Computed values

formula  symmetry  system  method  remark  result  observed
monoclinic C4Cu4N4S3Se  Cm, #8  -  HSE06  -  ΔE_mix vs. P63mc CuCNS and P63mc CuCNSe 2.396 meV per atom  -
MgHg2Zn2Se5  I-4m2  -  MS-B86bl  doubtful: it includes the strain energy of another functional's geometry  heat of formation -0.6 eV/atom  -
monoclinic Au4CdSe8Si2Zn  Pm, #6  -  B1WC  -  theoretical bandgap energy 1.7 eV  -
orthorhombic chromium selenide bromide  Pmmn, #59  -  r2SCAN-L  -  theoretical bandgap energy 0.3 eV  -
tetragonal Ba6CaMg  I4/mmm, #139  -  PBEsol  -  cell volume per atom 51 Å³ per atom  -
(10-10) hexagonal Fe3PW2 surface  P6_3/mmc, #194  12.3 Å thick film  r2SCAN  -  average nearest-neighbour interatomic distance 2.429 angstrom; slab thickness d between the centres of the outermost atoms 11.20 angstrom; minimum nearest-neighbour distance 2.268 angstrom  -
L12 PtNi3  Pm-3m  -  OFR2  doubtful: the average over energy may be far from the value at the Fermi level itself, and can even change the other way  spin polarization near the Fermi level -55.06 %  -
SrOs2O6  P-31m  (10-11) surface, 10.2 Å film  vdW-DF  doubtful: it includes the strain energy of another functional's geometry  E_surf 0.9 J/m^2  -
tetragonal Ca8Sb5Te  I-4, #82  point defect Pb_Sb (site 1 of 2), on 1 of 10 sublattice sites  PET-OMat-S (machine-learned potential)  -  substitutional energy 1.5 eV  -
triclinic SbSe2Tl  P1, #1  point defect Sb_Tl^× (site 1 of 2), periodic cell with 32 atoms  HSE06  -  theoretical maximum gap around the Fermi energy 0.442 eV; theoretical gap between the highest occupied and lowest unoccupied levels 0.000 eV  undoped SbSe2Tl (monoclinic, P21): band gap 0.82 eV (single crystal)
tetragonal Ir2PtZr  P4/mmm, #123  point defect Pt_Ir^×, 32 atoms per supercell, pure elements as reference  r2SCAN  -  energy of formation -0.4 eV  -
La2Rh4ZnGe3  P-4m2  neutral Rh-on-Ge antisite (4-fold site), 30-atom cell, from the pure elements  r2SCAN  -  energy of formation 1.1 eV  -